Computed values

formula; space group; theory; lowest zone-center optical phonon frequency (negative if imaginary) [cm-1]
TaZn₈; #139; DFT (PBEsol); 74.24